Calculated properties

In2SeSn [#122], (110) facet, film thickness 9.0 Å by DFT-PBEsol → E_vac − E_CBM 3.9 eV
VCo3Ni2 [C2/m] by DFT-r2SCAN (remark: doubtful) → density of states within about 0.4 eV of the Fermi energy 0.851 states/eV per atom, spin polarization near the Fermi level -51.43 %, largest single-site spin moment (m_max) 1.754 Bohr magnetons
CSi3Sn [#160] by PET-OMat-S (machine-learned potential) (remark: without LO-TO splitting) → highest-frequency Γ mode without LO–TO splitting 730 cm⁻¹
GeLaNi [#194], (11-20) facet, film thickness 4.1 Å by DFT-PBEsol → density of states within about 0.2 eV of the Fermi energy 1.489 states/eV per atom
La2AlSi [P21/m], (110) surface, 10.0 Å film by DFT-HSE06 → density of states within about 0.2 eV of the Fermi energy 0.449 states/eV per atom
ZrUS2Se2 [Pmn21] by DFT-PBEsol → crystal density 7.811 g/cc, ⟨d_NN⟩ 2.724 angstrom, a-axis length 3.923 angstrom, lattice parameter b 7.231 angstrom, lattice parameter c 8.264 angstrom, mean U–neighbor distance (9 nearest neighbors) 2.869 angstrom
Mo, (001) film, about 8 Å thick by DFT-HSE06 → vacuum work function 4.2 eV
Ag2BaSe4Si [#121], Cd_Ag defect, Cd doping level: 25% by DFT-HSE06 → calculated largest gap near E_F 0.654 eV, calculated E_gap (HOMO-LUMO) 0.000 eV; vs experimental value: undoped Ag2BaSe4Si (tetragonal, I-42m): band gap 1.83 eV
MgO2Sn [#39], Cu_i^{×} defect, pure-element reservoirs, 32-atom supercell by rVV10 → formation energy 2.0 eV
Co2Y2Zn [#127], Y_Zn^{×} defect, 30 atoms per supercell by rMS-RPBEl → density of states within about 0.4 eV of the Fermi energy 0.865 states/eV per atom
Co4Fe3Pt [#139], Co_Fe^{×} defect (14-fold site), pure-element reservoirs, 32-atom supercell by DFT-HSE06 (remark: doubtful: it includes the strain energy of another functional's geometry) → formation energy 0.3 eV
In2Sn5 [#71], (100) facet, film thickness 6.7 Å by HSEsol (remark: doubtful: it includes the strain energy of another functional's geometry) → surface formation energy 0.3 J/m²